Crystal & Case & Functional & Remark & Result \\
\hline
amorphous InZnO_x (In/Zn = 2/1) & Zn atom (bonded to 4 O; 3.53 Å from the defect) at an O vacancy holding one H (charge +1; as H on metal; the missing O was bonded to 3 In; nearest metals In at 1.7 Å, In at 2.0 Å, In at 3.3 Å, Zn at 3.5 Å and In at 3.6 Å) & HSE06 on r2SCAN geometries & such values missed their lab check; a learned potential made the glass; includes a lasting rearrangement of the glass & C_Q(⁶⁷Zn) 7.0 MHz \\
sphalerite-structure ZnS:Cd (25 at.% of cations) & fully relaxed, single Zn₃₆Cd₁₂S₄₈ SQS & HSE06 on r2SCAN+rVV10 geometries & not checked against measurements & VBO vs. wurtzite phase, anion-site alignment -0.01 eV; ΔE_c relative to wurtzite (anion-aligned) -0.08 eV \\
monoclinic Ga₂O₃ & beryllium substitutional on gallium adjacent to a silicon substitutional on gallium, charge 0, on the Ga site with 4 O at 1.84 to 1.87 Å, atom: Si with 4 O at 1.64 to 1.67 Å, part of the defect & r2SCAN ΔSCF & such values missed their lab check; the frozen core may make Si's shifts 10 to 20% too large & Si 2p BE shift referenced to the silicon-on-gallium defect with charge +1 -0.41 eV; initial-state component of the Si 2p XPS chemical shift, referenced to silicon substituting for gallium in the +1 charge state -0.42 eV; Si 2p XPS shift due to final-state effects (referenced to silicon substituting for gallium in the +1 charge state) 0.01 eV \\
pristine tantalum (110) substrate & surface Ta atom (bonded to 10 Ta, and to Ti of the adsorbate; level with the adsorbate-free surface's top heavy atom) beside the adsorbed product of the step Ti(NMe2)4 → Ti(NMe2)3* + NMe2*, areal coverage of 0.81 per square nanometer & r2SCAN on r2SCAN+rVV10 geometries & the product may have lower forms & ground-state Bader charge of Ta -0.30 e; q_Bader(Ta) with the core hole (hole charge included) -1.06 e \\
ZrO₂(1̄11) (monoclinic, clean surface) & recoil ejection of Zr from the surface, primary knock-on atom Zr, 0.90 Å deeper than the outermost atom, 6 Zr–O bonds to the slab, directed along the normal toward vacuum, 1.33 nm² cell, 0 K & r2SCAN molecular dynamics & not checked against measurements; may be off, as the trajectory didn't conserve energy well; the free atom's calculated spin isn't the real one's; it passes close to another atom; from the kinematics of one elastic head-on hit from behind, so not a sputtering threshold & incident He ion energy E_i at which T_max reaches the recoil threshold 110 eV; incident Ne ion energy E_i at which T_max reaches the recoil threshold 29.8 eV; incident Ar ion energy E_i at which T_max reaches the recoil threshold 20.8 eV; incident Kr ion energy E_i at which T_max reaches the recoil threshold 17.7 eV; incident Xe ion energy E_i at which T_max reaches the recoil threshold 18.2 eV; incident e⁻ energy at the onset of ejection by direct momentum transfer 495 keV \\
the gas-phase dissociative ionization e⁻ + AsMe2(OiPr) → AsMe(OiPr)⁺ + CH3 + 2 e⁻ & - & CCSD(T)//ωB97X-D3(BJ) & not checked against measurements & minimum energy thermochemically required for the reaction at 0 K 9.82 eV \\
glassy WO₃ & reaction W-O + H2S → W-SH + H-O of one molecule with one W-O bond, at one 1.7 Å bond picked for a low transition state, with the attacked W bonded to 4 O, and the leaving O to 1 W & transition-state theory on r2SCAN+rVV10 & not checked against measurements; a learned potential made the glass; other bonds change too; its cells are open ones, with large voids; may be several orders of magnitude too high; the search is unsure in glasses with a metal; the attacked bond doesn't fully break; no tunnelling or back reaction & base-10 logarithm of the per-bond reaction rate in s⁻¹ under equilibrium with the gas phase (p = 1 bar, T = 25 °C) 4.9 \\
Ca-doped m-Hf₀.₇₅Zr₀.₂₅O₂ (P21/c), 6.25 cat% Ca, with 3.12% compensating O vacancies & fully relaxed, single Hf₂₃Zr₇Ca₂O₆₂ SQS & r2SCAN & not checked against measurements & relative energy (polar Pca2_1 phase = 0) -45.1 meV per formula unit \\
amorphous InGaO_x (In/Ga = 1/5) & O atom (bonded to 3 Ga; 2.98 Å from the defect) at an O vacancy (charge 0; the missing O was bonded to 1 In and 2 Ga; nearest metals Ga at 1.5 Å, Ga at 1.7 Å, In at 2.2 Å, Ga at 3.5 Å and Ga at 3.6 Å) & r2SCAN & not checked against measurements; a learned potential made the glass; with the core hole its sign may differ & initial-state O 1s core-level shift (CLS) from the mean O binding energy in the defect-free film -0.27 eV; defect-induced initial-state shift in the O 1s binding energy of the same atom 0.08 eV \\
Hf₀.₇₅Zr₀.₂₅O₂ with the monoclinic P21/c structure and 3.12% cationic substitution by Ge & fully relaxed, single Hf₂₃Zr₈GeO₆₄ SQS & r2SCAN & - & ε_r^S (static, mean) 18.4; smallest principal component of the clamped static dielectric tensor 15.4; second-largest principal static permittivity at constant strain 18.9; highest principal component of the static clamped-strain permittivity 21.0 \\
Mg_Ru substitutional defect in amorphous Ru₈₀P₂₀ & mean across local environments, one per site & PBEsol on r2SCAN geometries & not checked against measurements; a learned potential made the glass; sites were chosen for an easy hop of the host's atom & impurity–vacancy binding energy with a neighboring V_Ru (positive values mean attraction) 0.43 eV \\
fourth transition state in the aqueous cleavage of the Ta-O bond of TaO(OH)2-OTaO(OH)2 (a cluster model of Ta2O5) by oxalic acid & 3 further explicit waters, etchant at 1 mol/L, a path on which the metal first binds the new group; at this point: Ta-O breaks & B3LYP-D4/C-PCM & - & tantalum–oxygen separation along the bond to the leaving group 3.148 Å; imag. freq. (abs. value) 61 1/cm \\
I atom transfer from adsorbed SiI₂N(CH₃)₂ to the Si-terminated Mo₅Si₃(110) surface, leaving SiIN(CH₃)₂* & - & optB88-vdW//rev-vdW-DF2 & the same calculation in rev-vdW-DF2 missed its lab check & reaction barrier measured from the adsorbed reactant 0.13 eV \\
a-In–Ga–Zn–O with cation ratio In:Ga:Zn = 1:3:6 & O atom (bonded to 1 In, 1 Ga and 1 Zn; 2.72 Å from the defect) at an O vacancy (charge +2; the missing O was bonded to 1 In and 3 Zn; nearest metals Zn at 2.0 Å, Zn at 2.0 Å, In at 2.4 Å, Zn at 2.5 Å and Zn at 2.9 Å) & r2SCAN & not checked against measurements; a learned potential made the glass; without the cell's charged background, about 0.2 eV higher per unit of positive charge; with the core hole its sign may differ & initial-state O 1s core-level shift (CLS) from the mean O binding energy in the defect-free film 0.37 eV; defect-induced initial-state shift in the O 1s binding energy of the same atom 0.25 eV \\
aqueous [VO(C6H5O7)(H2O)2]⁻ & distorted octahedral, doublet, ligand bound by 1 alcohol O and 2 carboxyl O, protonated at carboxyl O; ligand, in any protonation state: citrate & B3LYP-D4/C-PCM with no outer waters & - & largest harmonic wavenumber 3813 1/cm \\
Si₂Cl₆* → 2 SiCl₃* at the Si-terminated Mo₃Si(110) surface covered beforehand by 3.0 PF₃ per square nanometre & cell cross-section 1.35 nm^2 & RPBE//rev-vdW-DF2 & the layer rearranges into a higher form than its reference, and a lower one may exist; only an estimate, as no saddle converged; the reactant is unbound in this method, so this means little & reaction barrier measured from the adsorbed reactant 2.28 eV \\